monoclinic Os2OCl8 [C2/m]; r²SCAN+rVV10; distance to the next valence band of its spin: 0.07 eV
Ag3Ru(NH3)6(CN)6·2H2O [P-1]; r²SCAN+rVV10; distance to the next valence band of its spin: 0.01 eV; distance to the valence top of the other spin: 0.08 eV